First-principles data

MgCdZn2Te4 [P-42m]
functional: r²SCAN
static dielectric constant: 9.8

Cu2ZnSiS4 (copper zinc silicon sulfide) [Pmn21], biaxially strained by +1.5% in the (001) plane
functional: r²SCAN
static dielectric constant: 9.0

hexagonal delafossite YCuO2, +2.4% shear deformation between [11-20] and [1-100]
functional: GGA-PBEsol
static dielectric constant: 11.1

BaSrOsH6 [F-43m]
functional: GGA-PBEsol
static dielectric constant: 11.3